First-principles data

* monoclinic HgPb₅Te₆ (010) surface (C2/m, No. 12), 20.3 Å slab: HSE06 theoretical direct gap E_g,dir 0.760 eV
* orthorhombic PdMgSr (100) surface (Pnma, No. 62), 15.0 Å slab: GGA-PBEsol (remark: doubtful) DOS within ~0.2 eV of E_F 0.491 states/eV per atom
* tetragonal ordered Li₂S₀.₅Se₀.₅ (101) surface (P4/mmm, No. 123), 16.7 Å slab: LDA ionisation energy 4.7 eV
* triclinic Ag₂BaGeSSe₃ (P1, No. 1), neutral Se antisite on the S site, 32-site supercell, all Δμ = 0 relative to the elemental phases: r²SCAN+rVV10 (remark: doubtful: it includes the strain energy of another functional's geometry) E_f 0.3 eV
* tetragonal Al₂In₅As₇ (I4̄m2, No. 119), neutral vacant As site (site 3 of 4), 28 atoms/cell: optB86b-vdW (remark: doubtful) total spin moment per cell 0.396 μB, largest local magnetic moment (spin contribution) 0.044 μB
* orthorhombic AlTaB (001) surface (Cmcm, No. 63), 7.7 Å slab: PET-OMAD-S (machine-learned potential) specific surface energy 2.8 J/m2
* rhombohedral B₁₃C₂ (R3̄m, No. 166), B-site In (next to 2 C), sublattice concentration 1/26: GGA-PBEsol substitution energy 2.7 eV
* monoclinic HfTl₂Se₃ (P2₁/m, No. 11), nanosheet, thickness of 2 layers: HSE06 ionisation energy 4.1 eV
* NbMo7 (R-3m), neutral B interstitial, 32-atom cell, Nb-rich: vdW-DF-C09 (remark: doubtful: it includes the strain energy of another functional's geometry) E_f 1.4 eV
* NdRh2Ge2 (I4/mmm): PBEsol+SOC DOS within ~0.2 eV of E_F 1.227 states/eV per atom, largest local magnetic moment (spin contribution) 3.036 μB, highest atom-resolved orbital moment m_L in absolute value 2.008 μB; vs experimental value: ordered moment = 3.02 μB (for Nd)
* tetragonal ZrCuP₂ (P4/nmm, No. 129), Cu-site Au, sublattice concentration 1/8: vdW-DF3-opt1 DOS within ~0.4 eV of E_F 0.299 states/eV per atom
* rhombohedral HNiOCl (R3m, No. 160): HSE06 largest local magnetic moment (spin contribution) 1.710 μB
* rhombohedral TiSiC₂ (112̄0) surface (R3m, No. 160), 6.3 Å slab: HSE06 (remark: doubtful: the cells may differ in a second way, such as a distortion that only some of them made, so their differences needn't come from the stated change) CBM depth below vacuum 3.5 eV
* Cd4Sn5GeO16 (P-1), neutral O vacancy (site 5 of 8), 26-atom cell: HSE06 theoretical maximum gap around the Fermi energy 1.884 eV, theoretical highest occupied to lowest unoccupied eigenvalue gap 1.884 eV
* monoclinic In₃Sc₄YN₈ (P2/m, No. 10), N-site P (next to 4 In and 2 Sc), sublattice concentration 1/16: r²SCAN+D3(BJ)-ATM theoretical maximum gap around the Fermi energy 1.064 eV, theoretical highest occupied to lowest unoccupied eigenvalue gap 1.064 eV
* BeHgZn3Te5 (Imm2), (100) surface, 8.5 Å film: r²SCAN average nearest-neighbor distance 2.572 angstrom, film thickness (nucleus to nucleus) 7.259 angstrom, minimum nearest-neighbour distance 2.390 angstrom
* orthorhombic TiZnO₃ (010) surface (Cmc2₁, No. 36), 13.7 Å slab: r²SCAN CBM depth below vacuum 3.7 eV
* IrNi5Zn6 (Cmmm), (010) surface, 6.1 Å film: GGA-PBEsol specific surface energy 1.9 J/m2
* monoclinic ordered ZnS₀.₃₇₅Se₀.₅Te₀.₁₂₅ (Pm, No. 6), S-site Sb (site 1 of 3), sublattice concentration 1/6: r²SCAN+rVV10 (remark: doubtful: the moment doesn't fit the electron count, so bands are partly filled on this k-mesh) total spin moment per cell 0.537 μB, largest local magnetic moment (spin contribution) 0.121 μB
* BaYAu2 (P4/mmm), Ag substituting for Au, 1 in 16: r²SCAN DOS within ~0.4 eV of E_F 0.731 states/eV per atom
* orthorhombic NiCo₂TiSi₂ (100) surface (Pmn2₁, No. 31), 7.2 Å slab: OFR2 DOS within ~0.2 eV of E_F 0.717 states/eV per atom
* monoclinic ordered Cd₀.₆Hg₀.₄Te (Cm, No. 8), Te-site Sb (site 2 of 5), sublattice concentration 1/15: GGA-PBEsol theoretical highest occupied to lowest unoccupied eigenvalue gap 0.000 eV
* orthorhombic SnZnAg₂S₂Te₂ (Fmm2, No. 42), neutral Ag antisite on the Te site, 32-site supercell, all Δμ = 0 relative to the elemental phases: GGA-PBEsol E_f 1.4 eV
* In2AlAs2Sb (I-4m2), (100) surface, 8.6 Å film: r²SCAN ionisation energy 4.9 eV
* Sc4ZrRh5 (P4/mmm), Nb substituting for Zr, 1 in 4: MACE-MPA-0 (machine-learned potential) substitution energy 1.2 eV
* triclinic Ga₂HgS₂Se₂ (P1, No. 1), neutral vacant Hg site, 35 atoms/cell: HSE06 average outward relaxation of the first-neighbor shell around the defect -0.406 angstrom, largest displacement of a host atom 0.985 angstrom
* tetragonal Mn₂PuSi₂ (100) surface (I4/mmm, No. 139), 7.6 Å slab: PBEsol+SOC work function Φ 4.0 eV
* orthorhombic AlGaNAs (P222₁, No. 17), As-site Se, sublattice concentration 1/8: r²SCAN lattice parameter a 5.031 angstrom, cell length b 5.049 angstrom, unit cell dimension c 5.064 angstrom, average distance from the dopant site to its 4 nearest neighbors 2.444 angstrom, ΔV_atom/V_atom 0.184 %
* cubic ordered Cs₀.₅Rb₀.₅VN₂ (F4̄3m, No. 216): GGA-PBEsol (remark: doubtful: the cell and its end members may not have kept one structure) mixing energy relative to RbVN₂ and CsVN₂ in the I4̄2d structure 2.172 meV atom⁻¹
* orthorhombic GaInNSb (Pmn2₁, No. 31): MACE-MPA-0 (machine-learned potential) (remark: without LO-TO splitting) ω_max(Γ) 437 1/cm
* La2Rh2Bi, (100) film, about 8 Å thick (on the ordered crystal's own axes): r²SCAN DOS within ~0.2 eV of E_F 0.361 states/eV per atom
* trigonal MoCrCN (112̄0) surface (P3m1, No. 156), 8.3 Å slab: r²SCAN+rVV10 theoretical VBM–CBM gap 0.0 eV